TlAg2PtCl8 (P-1); r²SCAN+rVV10; formation energy per atom: -0.73 eV/atom
Rh2VSi (Cmcm); r2SCAN; formation energy per atom: -0.69 eV/atom
CsAuO (I4/mmm); r²SCAN+rVV10; formation energy per atom: -0.95 eV/atom
Mg3Hg (R32); r2SCAN; formation energy per atom: -0.14 eV/atom [experiment: Mg3Hg (phase not stated): formation enthalpy = -84.5 kJ/mol, or -0.219 eV/atom (298 K, Knudsen effusion mass spectrometry)]
C6H14N8O4 (P21/c); r²SCAN+rVV10; formation energy per atom: -0.36 eV/atom
SrAgAl2 (Cmcm); r2SCAN; formation energy per atom: -0.27 eV/atom
Sc2Zn5Ga (Cmcm); r2SCAN; formation energy per atom: -0.37 eV/atom
Eu3CrO6 (Cmc21); r2SCAN; formation energy per atom: -2.99 eV/atom